{"formula": "AuSbSSe", "sg": "Amm2", "xc": "DFT (PBEsol)", "distance from gold to the furthest atom in its first coordination sphere [Å]": 2.696}
{"formula": "Td-tungsten diselenide", "sg": "Pmn2₁, No. 31", "xc": "r2SCAN+rVV10", "remark": "doubtful: it includes the strain energy of another functional's geometry", "formation enthalpy [eV/atom]": -0.5, "experimental value": "WSe2 (P63/mmc): formation enthalpy -190.2 kJ/mol (298.15 K, third-law evaluation of vapour pressures at 1173-1423 K, uncertainty 10 kJ/mol, Knudsen effusion)"}
{"formula": "CoFe", "sg": "Pmm2, No. 25", "xc": "AM05", "calculated band gap E_g [eV]": 0.0, "experimental value": "CoFe (phase not stated): band gap 0 eV (metallic, no gap)"}
{"formula": "cubic strontium hafnate", "sg": "Pm-3m, No. 221", "xc": "DFT (PBE)", "average electronic part of the relative permittivity": 4.362, "n_∞ (orientational average)": 2.088, "birefringence n_∥ − n_⊥ relative to the optic axis": 0.000, "softest optical mode frequency at q = 0 (negative if unstable) [1/cm]": -40.57}
{"formula": "Ba₂TiNbO₆", "sg": "P4/mmm, No. 123", "xc": "MACE-MPA-0 (machine-learned potential)", "softest optical mode frequency at q = 0 (negative if unstable) [1/cm]": -99.42}
{"formula": "TaVMoO₈", "sg": "Cm, No. 8", "case": "pressurized to 2.5 GPa", "xc": "DFT (PBEsol)", "m_e* [m_e]": 1.10}
{"formula": "Al₂PAs", "sg": "P3m1, No. 156", "xc": "DFT (PBE)", "calculated band gap E_g [eV]": 1.2}
{"formula": "CrFeB₄", "sg": "P-6m2, No. 187", "case": "ε_[1-100] = -1%, uniaxial", "xc": "DFT (PBEsol)", "mean density of states in a window of roughly ±0.2 eV centred on E_F [states/eV per atom]": 0.474, "strain energy per atom [meV atom⁻¹]": 0.798, "longitudinal stress in uniaxial tension (+) or compression (−) [GPa]": -3.202}